Formula  Space group  Case  measured  Method  Remark  Valence band maximum below the vacuum level [eV]
ordered Ga0.5Al0.5Sb(11-20) slab  R3m  8.8 Å thick film  -  revPBE  -  4.5
wurtzite ZnS(10-10) slab  P63mc  9.7 Å thick film  ZnS (phase not stated): ionisation energy 7.5 eV  revPBE+D3  -  5.9
I1 P1 Zn2  R3m  freestanding sheet, N = 4 layers  -  revPBE+D3(BJ)  doubtful  3.9
zincblende AlP(110) slab  -  11.6 Å thick film  -  PBEsol  -  5.7
Ga2PAs  P3m1  (11-20) surface, 5.9 Å film  -  HSE06@PBE  -  5.8
Ge1 O3 Ti1  R-3  freestanding sheet, 1L nanosheet  -  LDA  -  5.9
ordered Sn0.25Si0.25Ge0.5(11-20) slab  P3m1  film thickness: 8.2 Å, termination: H  -  PBE  -  4.7
Bi1 S1 Sb1 Te2  -  freestanding sheet  -  SCAN  doubtful  5.3
AlGa7Te4Se4  -  sheet  -  PBE0@PBE  doubtful  5.8
ordered Sc0.5Al0.5N(110) slab  P4/mmm  8.7 Å thick film  -  HSEsol  -  4.4
rhombohedral Sb(0001) slab  -  3.7 Å thick film  -  PBEsol  -  5.1
H1 Li1 O1  -  freestanding sheet  -  WC  -  5.2
SnGe3S4Se4  -  sheet  -  HSE06@PBE  doubtful  6.2
CuPt-ordered Ga2AsSb  R3m  (11-20) surface, 4.2 Å film  -  LDA  -  5.2
ordered MgS0.6Se0.4(11-20) slab  R3m  8.2 Å thick film  -  rSCAN  -  6.6
ordered CdSe0.5Te0.5(11-20) slab  P3m1  8.9 Å thick film  -  PBEsol  -  5.6